Computed values

At the TPSS level, ordered Ba₀.₅Ca₀.₅As₆ [Pm] (remark: doubtful: it includes the strain energy of another functional's geometry) shows an E_form of -0.2 eV per atom. According to DFT-PBEsol, ordered BeZn₀.₅Cd₀.₅Se₂ [Pc] has an E_form of -0.7 eV per atom. At the DFT-PBEsol level, CsNa2LaI6 [R3] shows an E_form of -1.6 eV per atom. At the DFT (LDA) level, the Pt-Cd compound Pt₃Cd [P6̄m2] shows an E_form of -0.1 eV per atom. At the MS1 level, Sr₃GeO₅ [P4̄3m] shows an E_form of -2.6 eV per atom. According to r²SCAN+SOC, the Nb-V-Pd compound NbVPd₂ [P4/mmm] has an E_form of -0.2 eV per atom. At the DFT (r2SCAN) level, titanium manganese boride (Ti₂MnB₆) [R3̄m] shows an E_form of -0.8 eV per atom. According to SevenNet-l3i5 (machine-learned potential), lanthanum lutetium oxide [P6̄m2] has an E_form of -3.3 eV per atom. At the DFT (r2SCAN) level, BeZnTe2 [Cm] shows an E_form of -0.5 eV per atom. At the PET-OMAD-S (machine-learned potential) level, tungsten molybdenum aluminum nitride (WMo₂AlN₄) [P3m1] shows an E_form of -0.5 eV per atom. According to RPA@r²SCAN, CaAgPO₄ [I4̄] has an E_form of -2.3 eV per atom. According to DFT (r2SCAN), the Mg-Al-Sn compound Mg₄AlSn [P4/mmm] has an E_form of 0.0 eV per atom. At the RPA@r²SCAN level, lithium calcium iridium hydride (LiCaIrH₆) [F4̄3m] shows an E_form of -0.6 eV per atom. At the SevenNet-l3i5 (machine-learned potential) level, A15 Nb₃Te shows an E_form of -0.2 eV per atom. According to DFT-PBEsol, silver bromide (AgBr₃) [R3̄m] has an E_form of -0.3 eV per atom. According to r²SCAN+SOC, Ti2Au [I4/mcm] (remark: doubtful: it includes the strain energy of another functional's geometry) has an E_form of -0.2 eV per atom.